DFT results

Formula; Symmetry; Method; Remark; Result
trigonal Y₃P₂Te(10-12) surface; P-3m1; r²SCAN; on (10−12), N next to Y, H to P and Y; "dissociation barrier of adsorbed NH₃ (r2SCAN) 1.32 eV; r²SCAN barrier height Eb for dissociative chemisorption of gaseous NH₃ 0.26 eV; dissociative chemisorption energy of NH₃ with fragments on neighbouring sites at the r²SCAN level 0.04 eV; ETS(NH₃ dissociation, r²SCAN) 0.257 eV"
hexagonal ZnPrGe(10-14) surface; P6₃/mmc; r²SCAN; on (10−14), N next to Pr, H to Ge and Pr; "dissociation barrier of adsorbed NH₃ (r2SCAN) 0.88 eV; dissociative chemisorption energy of NH₃ with fragments on neighbouring sites at the r²SCAN level -1.22 eV; ETS(NH₃ dissociation, r²SCAN) -0.086 eV"
anticotunnite Mg₂Si(100) surface; -; r²SCAN; on (100), N next to Mg, H to Mg and Si; "dissociation barrier of adsorbed NH₃ (r2SCAN) 1.09 eV; r²SCAN barrier height Eb for dissociative chemisorption of gaseous NH₃ 0.16 eV; dissociative chemisorption energy of NH₃ with fragments on neighbouring sites at the r²SCAN level -1.06 eV; ETS(NH₃ dissociation, r²SCAN) 0.157 eV"
MnP-type NiSi(011) surface; Pnma; r²SCAN; on (011), next to Si; "dissociation barrier of adsorbed NH₃ (r2SCAN) 0.77 eV; dissociative chemisorption energy of NH₃ with fragments on neighbouring sites at the r²SCAN level -1.69 eV; ETS(NH₃ dissociation, r²SCAN) -0.152 eV"
orthorhombic Ga₃Fe₁₃(100) surface; Amm2; r²SCAN; on the second side of (100), next to Fe; "dissociation barrier of adsorbed NH₃ (r2SCAN) 1.01 eV; r²SCAN barrier height Eb for dissociative chemisorption of gaseous NH₃ 0.40 eV; dissociative chemisorption energy of NH₃ with fragments on neighbouring sites at the r²SCAN level -0.99 eV; ETS(NH₃ dissociation, r²SCAN) 0.399 eV"
cubic MgCa₃O(100) surface; Pm-3m; r²SCAN; on the Ca2O side of (100), N next to Ca, H to Ca and O; "dissociation barrier of adsorbed NH₃ (r2SCAN) 0.56 eV; ETS(NH₃ dissociation, r²SCAN) -0.057 eV"
orthorhombic CoTmC₂(100) surface; Amm2; r²SCAN; on (100), nearest to Co and Tm; "dissociation barrier of adsorbed NH₃ (r2SCAN) 0.57 eV; dissociative chemisorption energy of NH₃ with fragments on neighbouring sites at the r²SCAN level -1.71 eV; ETS(NH₃ dissociation, r²SCAN) -0.564 eV"